First-principles data

| crystal | space group | case | theory | remark | electron band mass [m_e] |
|---|---|---|---|---|---|
| MgSn2Zn3O6 | P4mm | - | PBEsol+D3(BJ) | doubtful: the gap is so narrow that the bands may be inverted | 0.29 |
| Se2S | P1 | -2.4% biaxial strain in the (001) plane | TASK | - | 0.53 |
| ordered Ba0.5Sr0.5Zr0.5Ti0.5O3 | F-43m | - | PBEsol+U | - | 0.59 |
| GaAl4BP6 | Cm | - | PBEsol | - | 0.38 |
| PbCd3S4 | Pm | - | TM | doubtful: it relaxed to a cell whose proportions differ from the given one's by over 8% | 0.37 |
| C4H4TlI3N2 | P-1 | -1.5% uniaxial strain along [010] | rVV10 | doubtful | 1.42 |
| ordered Ba0.5Sr0.5ZrO3 | Imm2 | +2% uniaxial strain along [100] | AM05 | - | 0.68 |
| ordered Cd0.2Zn0.8Se | I-4m2 | on the lattice of PbZn4Se5 | PBEsol | - | 0.07 |
| C7H8S | P21 | +3.6% biaxial strain in the (010) plane | LDA | - | 1.59 |
| BaSn2O3 | C2/c | - | PBEsol | - | 0.66 |
| CH8N4O4Te | P-1 | +1% biaxial strain in the (100) plane | r²SCAN+rVV10 | - | 0.98 |
| α-germanium(II) sulfide | - | +5.4% shear strain between [010] and [001] | LDA | doubtful: it relaxed to a cell whose proportions differ from the given one's by over 8% | 0.19 |